1. 3C-silicon carbide, vacancy–P defect pair (v_C–P_Si), 3C polytype, charge 0, spin 1/2, about Cs symmetry, nucleus: Si with 4 C at 1.87 to 1.89 Å, 3.03 Å from the atom with the most spin: r2SCAN on HSE06 geometries (remark: the isotropic part lacks core polarization) isotropic ²⁹Si hyperfine coupling a -20.6 MHz, axial ²⁹Si hyperfine coupling b (A∥ = a + 2b) -2.80 MHz